Relaxed structures from a DFT study of interstitial Ge near the interface of HfO2/SiO2 on Si0.75Ge0.25(001) strained to Si

They can include metastable forms and reference structures, such as a clean host or a free molecule. Learned potentials proposed many of the starting structures, and made any amorphous part.

A periodic cell (Ge23H4Hf33O130Si100, charge -2), relaxed in r2SCAN:
290
Lattice="10.8885 0 0 0 10.8885 0 1.0626 -0.3853 38.1647" pbc="T T T"
O 8.33 8.143 0.018
Si 9.527 9.251 0.143
Si 4.061 3.802 0.188
Si 1.595 1.732 0.31
Si 2.003 7.02 0.303
Si 4.056 9.371 0.271
Si 7.229 6.997 0.375
Si 7.538 1.812 0.48
Si 9.157 3.602 0.485
Ge 2.797 0.035 1.529
Si 8.666 0.078 1.525
Si 0.226 8.105 1.485
Si 5.693 2.762 1.604
Si 3.1 5.436 1.585
Ge 5.615 8.191 1.596
Ge 8.294 5.404 1.744
Ge 0.096 2.787 1.758
Ge 7.162 9.659 2.806
Si 4.277 1.371 2.905
Si 1.445 9.536 2.937
Ge 1.585 4.217 3.019
Si 4.331 6.772 3.03
Si 9.809 6.783 2.985
Si 9.778 1.326 3.168
Si 6.911 4.087 3.15
Si 5.69 0 4.176
Si 2.814 8.128 4.208
Ge 8.395 8.191 4.328
Ge 2.948 2.722 4.382
Si 8.306 2.686 4.45
Si 0.24 -0.028 4.476
Si 0.198 5.499 4.458
Si 5.632 5.497 4.494
Si 4.841 8.871 4.959
Si 6.88 1.286 5.779
Si 1.544 1.401 5.831
Si 4.263 4.131 5.791
Si 9.701 4.1 5.798
Si 1.564 6.878 5.761
Si 6.985 6.895 5.81
Si 9.728 9.538 5.783
Ge 4.83 10.36 6.835
Ge 8.345 0 7.169
Ge 5.578 2.736 7.172
Si 11.069 2.767 7.185
Ge 2.906 5.509 7.171
Si 8.392 5.511 7.155
Ge 11.059 8.171 7.178
Si 5.722 8.163 7.344
Si 2.742 0.244 7.448
Ge 6.982 4.163 8.548
Si 9.714 1.391 8.556
Si 1.53 4.15 8.576
Si 4.289 6.828 8.608
Si 9.71 6.824 8.614
Si 4.23 1.519 8.725
Si 7.055 9.546 8.671
Ge 1.469 9.578 8.651
Si 5.67 0.081 9.947
Si 10.977 0.041 10.002
Ge 8.328 2.733 9.97
Si 2.931 2.936 10.024
Si 5.624 5.497 9.99
Si 11.082 5.491 9.97
Ge 2.944 8.212 10
Si 8.431 8.225 10.025
Si 1.544 1.447 11.172
Si 9.687 4.145 11.303
Si 6.993 6.875 11.314
Si 4.369 9.609 11.312
Si 6.976 1.375 11.441
Si 1.545 6.845 11.377
Si 4.309 4.202 11.465
Si 9.696 9.586 11.472
Ge 2.952 0.145 12.543
Ge 11.038 2.698 12.582
Ge 8.326 5.508 12.721
Si 5.651 2.769 12.819
Si 2.963 5.604 12.782
Ge 5.676 8.236 12.777
Si 11.107 8.221 12.761
Si 8.31 0.019 12.866
Ge 1.549 4.106 13.929
Si 1.664 9.631 13.938
Si 4.283 1.359 14.122
Si 9.761 1.355 14.112
Si 9.733 6.874 14.122
Si 6.986 4.138 14.201
Si 4.234 6.971 14.24
Ge 7.016 9.564 14.404
Si 0.544 0.21 15.345
Si 2.629 2.528 15.263
Si 10.906 5.239 15.281
Si 8.709 3.006 15.359
Si 3.268 8.812 15.421
Si 5.838 5.794 15.477
Si 5.048 10.461 15.469
Si 8.237 7.863 15.657
O 1.559 1.412 15.815
O 9.811 4.13 15.882
O 7.053 6.781 15.962
H 0.788 5.853 16.386
O 3.075 3.327 16.614
O 8.158 2.224 16.697
O 11.179 10.274 16.76
H 5.294 0.022 16.873
O 5.107 5.419 16.898
O 2.462 8.655 16.888
O 8.893 8.102 17.162
Si 1.261 9.378 17.718
Si 2.593 3.396 18.148
O 6.458 3.562 18.121
Si 7.847 2.732 18.191
O 10.025 5.922 18.202
O 1.062 3.975 18.268
Si 5.298 4.674 18.3
Si 9.776 7.513 18.386
O 11.203 8.272 18.437
O 9.214 3.476 18.706
O 2.7 1.921 18.784
O 3.813 4.247 18.835
Si 10.496 4.496 18.828
O 1.953 10.276 18.882
O 7.448 1.501 19.141
O 5.931 5.608 19.472
Si 2.073 0.771 19.707
O 8.981 7.735 19.82
O 0.574 1.303 20.074
O 6.678 10.059 20.144
Si 7.541 0.536 20.413
O 10.73 4.739 20.404
O 9.139 0.248 20.593
Si 6.38 5.189 20.971
O 2.935 0.573 21.057
Si 10.39 1.032 21.221
O 7.823 4.53 21.244
Si 9.185 7.983 21.406
Hf 5.999 8.789 21.467
O 5.28 4.15 21.598
O 6.381 6.654 21.692
O 7.093 1.191 21.813
O 3.243 5.743 21.827
O 10.355 8.945 21.765
Hf 9.709 4.454 21.994
O 4.146 8.215 22.039
O 10.019 2.408 22.074
O 7.847 8.564 22.237
O 2.846 3.13 22.333
O 9.318 6.572 22.261
O 1.545 7.687 22.307
Si 3.884 4.352 22.353
O 11.038 0.271 22.5
Si 3.008 7.174 22.528
O 5.397 10.258 22.73
Hf 3.154 1.022 22.967
O 11.286 4.801 23.31
Hf 0.69 9.224 23.289
O 2.582 9.938 23.448
Hf 7.574 6.624 23.506
Hf 6.589 0.829 23.697
O 4.922 1.95 23.734
O 1.581 1.797 23.898
O 3.837 4.585 24.012
O 6.461 4.99 23.977
Hf 10.428 1.523 24.123
O 8.851 4.851 24.119
O 8.406 1.967 24.169
O 3.34 7.193 24.202
O 5.873 7.599 24.212
Hf 1.842 3.809 24.333
Hf 4.434 9.181 24.284
O 11.458 7.812 24.817
Hf 10.425 6.018 24.891
O 10.628 10.578 24.889
O 8.728 7.444 24.952
Hf 5.034 5.907 25.143
O 6.213 10.126 25.05
O 3.716 0.322 25.201
Hf 7.491 3.587 25.168
O 10.991 3.061 25.415
O 1.376 5.466 25.624
O 6.577 1.652 25.707
Hf 4.53 2.181 25.862
O 2.704 2.997 26.063
O 5.581 3.996 26.093
Hf 2.153 7.301 26.165
O 3.713 8.753 26.187
O 6.7 6.249 26.474
O 3.754 6.006 26.662
O 8.588 9.756 26.682
O 9.787 5.975 26.765
Hf 6.787 -0.265 26.918
Hf 8.288 7.575 26.943
Hf 10.507 10.395 26.943
O 1.446 0.753 26.993
O 1.273 9.099 27.019
O 7.993 3.738 27.057
Hf 3.017 10.458 27.055
O 9.916 1.431 27.175
Hf 0.934 2.692 27.31
O 4.705 0.863 27.499
O 6.493 8.779 27.706
Hf 6.505 4.892 28.045
O 1.95 6.89 28.222
O 9.965 7.93 28.17
O 7.27 1.108 28.346
O 10.384 3.889 28.346
Hf 8.872 2.471 28.524
O 2.229 3.777 28.467
O 4.89 3.664 28.62
Hf 3.379 5.449 28.648
O 8.015 6.153 28.701
Hf 9.947 5.827 28.898
O 5.222 6.367 28.997
O 2.76 9.706 29.017
O 10.612 10.314 29.022
Hf 0.829 8.488 29.122
Hf 5.593 1.86 29.338
O 0.921 1.841 29.484
O 7.295 3.446 29.545
Hf 5.761 8.304 29.537
O 5.411 10.459 29.802
O 3.722 1.48 30.023
O 11.072 6.901 30.246
Hf 2.354 2.943 30.338
O 9.279 1.859 30.416
O 2.899 5.086 30.527
O 7.38 8.184 30.507
Hf 10.897 0.464 30.732
Hf 3.609 10.339 30.668
O 9.533 4.642 30.865
O 4.393 8.444 31.026
O 0.904 9.329 31.027
O 5.843 2.474 31.369
Hf 7.923 3.21 31.542
O 1.941 0.819 31.733
O 1.044 3.645 31.785
Si 10.568 4.465 32.086
Si 7.709 8.365 32.079
O 3.492 3.34 32.2
O 7.064 4.899 32.199
O 9.168 7.792 32.325
Hf 11.162 7.826 32.277
O 9.875 0.071 32.416
O 2.386 7.172 32.396
O 7.466 9.911 32.459
Si 4.824 2.561 32.645
Hf 2.506 5.143 32.608
O 7.787 1.661 32.752
O 11.232 5.769 32.756
O 3.196 9.798 32.837
O 6.492 7.555 32.885
O 4.253 1.069 32.989
Si 8.403 0.212 33.069
Si 2.735 0.436 33.129
O 4.717 5.908 33.066
Hf 4.042 7.913 33.107
O 9.732 3.546 33.169
Si 6.366 5.901 33.224
O 5.433 3.279 33.969
O 11.189 8.701 34.039
O 1.905 0.741 34.438
O 2.457 5.144 34.558
O 7.175 5.804 34.631
O 8.262 0.036 34.688
Si 9.959 3.401 34.844
O 3.406 7.562 34.949
O 11.488 2.849 35.155
O 9.248 7.441 35.326
O 3.468 2.503 35.415
O 8.753 2.485 35.361
O 9.632 4.889 35.355
Si 5.097 2.752 35.503
Si 10.751 8.1 35.471
O 6.17 1.51 35.609
Si 1.935 1.929 35.562
Si 8.486 6.033 35.588
Si 2.428 6.398 35.585
Si 7.787 1.211 35.698
O 11.795 6.907 35.782
O 5.448 3.751 36.732
O 10.862 9.173 36.696
O 1.83 1.257 37.02
O 2.812 5.842 37.052
O 7.895 5.948 37.086
O 8.114 0.78 37.198
H 5.726 9.579 37.21
H 10.703 3.661 37.322
O 4.017 7.869 37.957
O 3.949 2.289 38.136

A periodic cell (Ge23H4Hf33O130Si100), relaxed in r2SCAN:
290
Lattice="10.8885 0 0 0 10.8885 0 1.0626 -0.3853 38.1647" pbc="T T T"
O 2.82 2.81 0.03
O 8.2 8.187 0.082
Si 3.996 3.949 0.157
Si 9.379 9.306 0.159
Si 1.574 1.791 0.293
Si 1.93 7.1 0.275
Si 4.027 9.413 0.253
Si 7.153 6.986 0.383
Si 7.465 1.855 0.462
Si 9.13 3.606 0.474
Si 0.142 8.176 1.43
Ge 2.798 0.099 1.503
Si 5.654 2.918 1.51
Si 8.446 0.087 1.622
Si 3.005 5.541 1.615
Ge 5.531 8.184 1.606
Ge 8.288 5.423 1.73
Ge 10.933 2.769 1.753
Si 4.261 1.536 2.798
Si 1.427 9.535 2.869
Ge 6.947 9.631 2.95
Ge 1.503 4.253 2.989
Si 9.768 6.841 2.964
Si 6.897 4.122 3.132
Si 4.308 6.798 3.085
Si 9.724 1.309 3.156
Si 5.546 0.215 4.195
Si 2.758 8.127 4.224
Ge 2.91 2.794 4.33
Si 0.233 -0.032 4.434
Si 8.306 2.705 4.433
Si 0.149 5.53 4.441
Ge 8.358 8.205 4.362
Si 5.631 5.498 4.522
Si 3.724 9.979 5.178
Si 6.94 1.319 5.786
Si 1.518 1.442 5.751
Si 4.261 4.114 5.789
Si 9.707 4.095 5.79
Si 1.547 6.838 5.771
Si 7.08 6.795 5.84
Si 9.756 9.526 5.774
Ge 5.313 10.087 6.847
Ge 8.404 -0.019 7.181
Si 2.835 0.154 7.153
Ge 5.618 2.729 7.156
Si 11.082 2.77 7.162
Ge 2.93 5.489 7.176
Si 8.429 5.46 7.198
Ge 11.067 8.138 7.179
Si 5.966 7.924 7.518
Ge 1.593 9.54 8.539
Si 4.347 1.319 8.579
Si 9.786 1.365 8.561
Si 1.591 4.083 8.567
Ge 7.018 4.105 8.571
Si 9.773 6.767 8.636
Si 4.336 6.737 8.656
Si 7.233 9.452 8.757
Si 11.1 -0.012 9.945
Si 3.011 2.772 9.924
Si 5.77 -0.009 9.958
Ge 8.391 2.682 9.979
Si 5.673 5.413 10.035
Si 11.154 5.422 9.974
Ge 3.003 8.177 9.987
Si 8.55 8.134 10.115
Si 1.617 1.384 11.164
Si 9.747 4.094 11.31
Si 7.047 6.801 11.346
Si 4.433 9.552 11.318
Si 7.054 1.311 11.441
Si 4.362 4.059 11.432
Si 1.616 6.787 11.361
Si 9.838 9.53 11.47
Ge 3.025 0.094 12.548
Ge 11.1 2.635 12.57
Ge 8.392 5.445 12.744
Si 3.031 5.51 12.74
Si 8.403 -0.048 12.844
Si 5.718 2.686 12.826
Ge 5.73 8.172 12.783
Si 11.206 8.15 12.776
Ge 1.605 4.048 13.911
Si 1.746 9.574 13.94
Si 4.346 1.297 14.143
Si 9.826 1.296 14.107
Si 9.804 6.82 14.13
Si 7.042 4.071 14.207
Si 4.288 6.893 14.222
Ge 7.088 9.499 14.383
Si 0.605 0.149 15.336
Si 2.683 2.482 15.265
Si 10.974 5.179 15.283
Si 8.767 2.94 15.366
Si 3.336 8.746 15.427
Si 5.887 5.733 15.476
Si 5.126 10.392 15.471
Si 8.297 7.808 15.656
O 1.613 1.358 15.788
O 9.875 4.067 15.855
O 7.112 6.72 15.926
H 0.868 5.783 16.381
O 3.09 3.304 16.605
O 8.214 2.165 16.696
O 11.234 10.209 16.735
H 5.391 -0.056 16.87
O 5.136 5.392 16.885
O 2.524 8.611 16.883
O 8.936 8.071 17.15
Si 1.313 9.328 17.718
Si 2.614 3.365 18.148
O 6.498 3.539 18.059
Si 7.878 2.7 18.185
O 10.051 5.887 18.171
O 1.089 3.954 18.268
Si 5.333 4.636 18.29
Si 9.814 7.477 18.386
O 11.252 8.218 18.417
O 9.243 3.448 18.691
O 2.705 1.881 18.759
O 3.849 4.202 18.819
Si 10.52 4.472 18.831
O 1.985 10.241 18.873
O 7.451 1.485 19.137
O 5.963 5.568 19.456
Si 2.079 0.743 19.701
O 9.018 7.715 19.807
O 0.574 1.265 20.052
O 6.67 10.055 20.146
Si 7.535 0.529 20.421
O 10.738 4.734 20.401
O 9.132 0.245 20.604
Si 6.383 5.178 20.973
O 2.935 0.562 21.053
Si 10.395 1.023 21.216
O 7.826 4.521 21.251
Si 9.194 7.979 21.399
Hf 5.991 8.789 21.476
O 5.274 4.147 21.596
O 6.374 6.651 21.675
O 7.076 1.195 21.811
O 3.24 5.747 21.821
O 10.355 8.952 21.758
Hf 9.712 4.453 21.996
O 4.136 8.22 22.037
O 10.028 2.406 22.06
O 7.849 8.557 22.219
O 2.838 3.131 22.327
Si 3.877 4.354 22.349
O 9.321 6.571 22.255
O 1.537 7.687 22.309
O 11.053 0.276 22.497
Si 3.001 7.175 22.525
O 5.385 10.266 22.736
Hf 3.137 1.026 22.962
O 11.282 4.809 23.309
Hf 0.686 9.226 23.288
Hf 7.571 6.627 23.495
O 2.577 9.942 23.454
Hf 6.568 0.84 23.696
O 4.895 1.953 23.741
O 1.578 1.809 23.903
O 3.828 4.59 24.007
O 6.457 4.999 23.975
Hf 10.423 1.531 24.116
O 8.848 4.855 24.113
O 8.396 1.974 24.163
O 3.334 7.197 24.202
O 5.867 7.608 24.196
Hf 1.834 3.822 24.335
Hf 4.427 9.183 24.283
O 11.45 7.819 24.82
Hf 10.416 6.026 24.892
O 8.717 7.448 24.947
O 10.616 10.591 24.887
Hf 5.024 5.916 25.137
O 6.202 10.139 25.052
O 3.699 0.336 25.211
Hf 7.489 3.598 25.166
O 10.98 3.068 25.414
O 1.365 5.472 25.63
O 6.567 1.663 25.706
Hf 4.528 2.196 25.877
O 2.702 3.004 26.06
O 5.574 4.006 26.084
Hf 2.142 7.31 26.167
O 3.698 8.768 26.185
O 6.681 6.267 26.474
O 3.745 6.016 26.662
O 8.58 9.762 26.677
O 9.771 5.986 26.764
Hf 6.798 -0.253 26.915
Hf 8.277 7.581 26.938
Hf 10.499 10.412 26.942
O 1.431 0.768 26.997
O 1.26 9.113 27.021
O 7.978 3.752 27.058
Hf 2.997 10.469 27.054
O 9.898 1.444 27.18
Hf 0.915 2.707 27.309
O 4.67 0.882 27.505
O 6.471 8.806 27.709
Hf 6.487 4.909 28.04
O 1.929 6.899 28.225
O 9.952 7.94 28.17
O 7.244 1.124 28.348
O 10.367 3.905 28.353
Hf 8.854 2.487 28.527
O 2.213 3.784 28.471
O 4.877 3.661 28.596
Hf 3.357 5.46 28.645
O 7.999 6.168 28.697
Hf 9.93 5.845 28.9
O 5.201 6.377 29.001
O 2.743 9.718 29.018
O 10.591 10.328 29.023
Hf 11.698 8.505 29.127
Hf 5.569 1.874 29.346
O 0.891 1.857 29.492
O 7.27 3.463 29.547
Hf 5.734 8.318 29.535
O 5.383 10.478 29.808
O 3.698 1.502 30.039
Hf 2.321 2.959 30.347
O 11.044 6.927 30.261
O 9.248 1.878 30.424
O 2.877 5.104 30.53
O 7.348 8.195 30.513
Hf 10.864 0.482 30.735
Hf 3.582 10.359 30.667
O 9.5 4.667 30.871
O 4.369 8.463 31.034
O 0.88 9.355 31.035
O 5.812 2.503 31.373
Hf 7.892 3.24 31.537
O 1.911 0.851 31.743
O 1.013 3.682 31.792
Si 10.535 4.5 32.09
Si 7.672 8.393 32.083
O 3.454 3.366 32.218
O 7.032 4.927 32.203
O 9.131 7.827 32.347
Hf 11.123 7.859 32.282
O 9.838 0.09 32.425
O 2.351 7.204 32.401
O 7.423 9.94 32.457
Si 4.792 2.59 32.644
Hf 2.471 5.176 32.603
O 7.757 1.698 32.764
O 11.192 5.805 32.766
O 3.172 9.829 32.843
O 6.456 7.581 32.897
O 4.228 1.104 33.017
Si 8.362 0.24 33.064
Si 2.711 0.467 33.13
O 4.678 5.933 33.081
Hf 4.013 7.943 33.101
O 9.703 3.583 33.182
Si 6.328 5.927 33.224
O 5.407 3.318 33.966
O 11.146 8.723 34.066
O 1.882 0.775 34.445
O 2.384 5.194 34.566
O 7.137 5.822 34.639
O 8.2 0.067 34.688
Si 9.929 3.433 34.843
O 3.368 7.605 34.958
O 11.456 2.884 35.173
O 8.736 2.512 35.386
O 3.436 2.553 35.434
O 9.599 4.913 35.387
O 9.203 7.462 35.371
Si 5.061 2.82 35.494
Si 10.696 8.142 35.494
Si 1.908 1.97 35.551
Si 8.441 6.049 35.592
Si 2.384 6.449 35.583
Si 7.751 1.249 35.694
O 6.141 1.592 35.666
O 11.768 6.99 35.868
O 5.369 3.859 36.711
O 10.73 9.232 36.73
O 1.813 1.299 37.021
O 2.794 5.878 37.054
O 7.834 5.954 37.097
O 8.089 0.787 37.195
H 5.761 9.57 37.207
H 10.693 3.668 37.324
O 3.95 7.949 37.955

A periodic cell (Ge23H4Hf33O130Si100, charge -2), relaxed in r2SCAN:
290
Lattice="10.8885 0 0 0 10.8885 0 1.0626 -0.3853 38.1647" pbc="T T T"
O 8.226 8.185 0.022
Si 4.028 3.94 0.148
Si 9.414 9.296 0.157
Si 1.614 1.786 0.292
Si 1.956 7.073 0.299
Si 4.054 9.386 0.268
Si 7.189 6.986 0.384
Si 7.507 1.849 0.477
Si 9.172 3.596 0.485
Si 0.164 8.158 1.43
Ge 2.823 0.089 1.495
Si 5.69 2.928 1.491
Si 8.512 0.079 1.62
Si 3.036 5.502 1.627
Ge 5.572 8.169 1.617
Ge 8.324 5.421 1.732
Ge 0.089 2.761 1.767
Si 4.321 1.53 2.767
Si 1.453 9.514 2.86
Ge 7.029 9.608 2.932
Ge 1.544 4.228 3.027
Si 9.808 6.82 2.98
Si 6.934 4.108 3.129
Si 4.345 6.765 3.079
Si 9.764 1.304 3.184
Si 5.597 0.163 4.133
Si 2.829 8.137 4.198
Ge 2.959 2.738 4.335
Ge 8.393 8.181 4.376
Si 0.283 10.83 4.437
Si 8.318 2.688 4.452
Si 0.19 5.521 4.462
Si 5.658 5.469 4.519
Si 3.601 10.165 4.913
Si 1.678 1.285 5.775
Si 6.899 1.277 5.779
Si 4.271 4.102 5.793
Si 9.744 4.071 5.803
Si 1.595 6.869 5.761
Si 9.771 9.535 5.78
Si 7.074 6.79 5.853
Ge 5.08 10.07 6.779
Si 0.255 2.712 7.14
Ge 8.383 -0.016 7.164
Ge 5.602 2.708 7.174
Si 8.445 5.448 7.198
Ge 2.929 5.482 7.175
Ge 0.205 8.154 7.182
Si 2.939 0.108 7.37
Si 5.847 7.983 7.439
Si 9.782 1.367 8.537
Si 1.561 4.098 8.564
Ge 7.016 4.1 8.568
Si 9.764 6.794 8.628
Ge 1.571 9.538 8.618
Si 4.296 1.435 8.705
Si 4.335 6.728 8.653
Si 7.146 9.486 8.688
Si 5.737 0.017 9.947
Si 11.059 0.003 9.964
Ge 8.387 2.674 9.971
Si 2.982 2.875 9.991
Si 5.667 5.412 10.034
Si 11.134 5.441 9.972
Ge 2.999 8.156 10.005
Si 8.491 8.178 10.06
Si 1.597 1.406 11.164
Si 9.73 4.102 11.301
Si 7.034 6.824 11.33
Si 4.415 9.565 11.313
Si 7.028 1.323 11.442
Si 1.594 6.795 11.38
Si 4.346 4.119 11.481
Si 9.777 9.552 11.462
Ge 3.001 0.104 12.545
Ge 11.082 2.651 12.576
Ge 8.373 5.461 12.729
Si 5.698 2.706 12.831
Si 3.008 5.545 12.781
Ge 5.714 8.19 12.781
Si 11.165 8.176 12.765
Si 8.368 -0.027 12.858
Ge 1.583 4.062 13.928
Si 1.71 9.595 13.944
Si 4.325 1.314 14.137
Si 9.802 1.319 14.114
Si 9.778 6.836 14.125
Si 7.022 4.096 14.204
Si 4.266 6.928 14.238
Ge 7.058 9.522 14.395
Si 0.582 0.174 15.344
Si 2.666 2.49 15.266
Si 10.946 5.198 15.284
Si 8.746 2.969 15.363
Si 3.308 8.772 15.433
Si 5.871 5.757 15.473
Si 5.094 10.414 15.476
Si 8.273 7.825 15.652
O 1.597 1.372 15.82
O 9.849 4.093 15.886
O 7.092 6.738 15.958
H 0.831 5.809 16.39
O 3.094 3.303 16.616
O 8.192 2.193 16.703
O 11.21 10.237 16.758
H 5.349 -0.03 16.88
O 5.128 5.398 16.893
O 2.499 8.629 16.901
O 8.921 8.078 17.158
Si 1.289 9.349 17.724
Si 2.613 3.372 18.149
O 6.487 3.551 18.11
Si 7.87 2.712 18.191
O 10.044 5.898 18.199
O 1.083 3.955 18.278
Si 5.319 4.653 18.296
Si 9.799 7.49 18.386
O 11.231 8.241 18.439
O 9.235 3.453 18.714
O 2.713 1.896 18.782
O 3.836 4.22 18.833
Si 10.516 4.476 18.832
O 1.965 10.252 18.894
O 7.452 1.49 19.144
O 5.943 5.591 19.469
Si 2.081 0.754 19.711
O 9.001 7.72 19.817
O 0.583 1.291 20.074
O 6.681 10.052 20.147
Si 7.546 0.527 20.417
O 10.741 4.73 20.409
O 9.145 0.243 20.596
Si 6.379 5.183 20.974
O 2.938 0.566 21.065
Si 10.396 1.029 21.222
O 7.823 4.527 21.253
Si 9.191 7.978 21.404
Hf 5.995 8.786 21.472
O 5.276 4.148 21.602
O 6.375 6.65 21.689
O 7.096 1.184 21.815
O 3.241 5.744 21.831
O 10.353 8.947 21.767
Hf 9.711 4.453 21.995
O 4.139 8.218 22.037
O 10.022 2.406 22.072
O 7.848 8.556 22.23
O 2.84 3.131 22.336
O 9.322 6.57 22.263
O 1.539 7.686 22.313
Si 3.88 4.352 22.357
O 11.042 0.272 22.504
Si 3.004 7.176 22.53
O 5.398 10.256 22.734
Hf 3.147 1.026 22.973
O 11.282 4.804 23.313
Hf 0.686 9.227 23.292
Hf 7.572 6.625 23.503
O 2.578 9.939 23.454
Hf 6.584 0.832 23.699
O 4.918 1.953 23.732
O 1.575 1.803 23.904
O 3.833 4.585 24.016
O 6.455 4.996 23.979
Hf 10.423 1.527 24.124
O 8.846 4.855 24.122
O 8.4 1.973 24.17
O 3.337 7.196 24.205
O 5.869 7.606 24.205
Hf 1.836 3.815 24.338
Hf 4.43 9.185 24.286
O 11.452 7.819 24.822
Hf 10.419 6.025 24.893
O 8.721 7.451 24.95
O 10.62 10.584 24.892
Hf 5.027 5.915 25.144
O 6.202 10.134 25.056
O 3.705 0.333 25.201
Hf 7.485 3.594 25.168
O 10.982 3.067 25.418
O 1.368 5.473 25.628
O 6.57 1.661 25.707
Hf 4.523 2.193 25.859
O 2.697 3.006 26.07
O 5.574 4.006 26.095
Hf 2.144 7.31 26.171
O 3.704 8.764 26.189
O 6.687 6.266 26.474
O 3.747 6.016 26.666
O 8.577 9.768 26.681
O 9.779 5.989 26.766
Hf 6.78 -0.252 26.922
Hf 8.279 7.588 26.941
Hf 10.497 10.406 26.948
O 1.435 0.765 26.998
O 1.264 9.112 27.023
O 7.985 3.754 27.056
Hf 3.006 10.47 27.055
O 9.904 1.442 27.179
Hf 0.922 2.704 27.314
O 4.691 0.878 27.499
O 6.483 8.795 27.71
Hf 6.494 4.909 28.042
O 1.938 6.902 28.227
O 9.957 7.948 28.167
O 7.256 1.125 28.349
O 10.373 3.905 28.348
Hf 8.86 2.487 28.525
O 2.215 3.79 28.473
O 4.876 3.684 28.618
Hf 3.369 5.46 28.652
O 8.005 6.171 28.697
Hf 9.937 5.844 28.899
O 5.211 6.383 29
O 2.746 9.722 29.021
O 10.597 10.329 29.026
Hf 0.817 8.505 29.129
Hf 5.576 1.879 29.334
O 0.901 1.857 29.488
O 7.28 3.466 29.541
Hf 5.745 8.319 29.538
O 5.397 10.478 29.802
O 3.704 1.5 30.022
Hf 2.333 2.959 30.345
O 11.054 6.923 30.252
O 9.262 1.881 30.419
O 2.883 5.104 30.532
O 7.361 8.195 30.512
Hf 10.876 0.482 30.738
Hf 3.597 10.36 30.669
O 9.513 4.667 30.861
O 4.378 8.463 31.029
O 0.881 9.35 31.036
O 5.82 2.502 31.359
Hf 7.901 3.238 31.538
O 1.921 0.844 31.734
O 1.021 3.671 31.788
Si 10.545 4.492 32.085
Si 7.686 8.386 32.084
O 3.466 3.359 32.209
O 7.041 4.928 32.19
O 9.145 7.817 32.335
Hf 11.139 7.853 32.29
O 9.846 0.094 32.422
O 2.365 7.196 32.399
O 7.439 9.933 32.455
Si 4.804 2.582 32.637
Hf 2.483 5.167 32.613
O 7.759 1.687 32.745
O 11.207 5.795 32.758
O 3.176 9.819 32.836
O 6.468 7.577 32.892
O 4.239 1.086 32.98
Si 8.37 0.238 33.067
Si 2.719 0.459 33.127
O 4.693 5.928 33.075
Hf 4.022 7.935 33.11
O 9.704 3.576 33.166
Si 6.344 5.921 33.225
O 5.426 3.303 33.952
O 11.158 8.724 34.056
O 1.892 0.766 34.437
O 2.409 5.19 34.564
O 7.158 5.817 34.628
O 8.209 0.068 34.684
Si 9.942 3.427 34.84
O 3.383 7.595 34.952
O 11.472 2.877 35.139
O 9.22 7.458 35.339
O 3.45 2.544 35.387
O 8.741 2.509 35.36
O 9.619 4.913 35.361
Si 1.923 1.965 35.55
Si 5.074 2.816 35.493
Si 10.711 8.14 35.493
Si 8.461 6.047 35.594
Si 2.401 6.438 35.597
Si 7.766 1.246 35.707
O 6.155 1.584 35.654
O 11.779 6.973 35.831
O 5.384 3.87 36.682
O 10.768 9.227 36.714
O 1.83 1.306 37.013
O 2.804 5.867 37.056
O 7.862 5.947 37.089
O 8.126 0.788 37.193
H 5.782 9.529 37.208
H 10.721 3.648 37.321
O 3.992 7.905 37.956
O 3.922 2.408 38.123
